Computed values

We ran r2SCAN+rVV10 on a neutral Pd vacancy in Rb2Pd3S4 [Fddd] and found that its vacancy-induced change in total magnetic moment is 0.00 μ_B. When beryllium in an interstitial position in TaW [Fd3̄m] is calculated with r²SCAN, the V(host + one Be atom) − V(host) is 12.0 Å^3 and the net cell magnetic moment change ΔM for one added Be atom is 0.00 μ_B. We ran r2SCAN+rVV10 on Bi2Sb2Te3Se3 [R3m] and found that its cell volume per atom is 31.1 Å^3/atom. When zinc in an interstitial position in Zr₈C₄O₃ [C2/m] is calculated with r²SCAN, the single-atom zinc binding energy in the host is -2.26 eV, the voltage on addition of one Zn atom is -1.13 V, the V(host + one Zn atom) − V(host) is 13.2 Å^3 and the net cell magnetic moment change ΔM for one added Zn atom is 0.00 μ_B.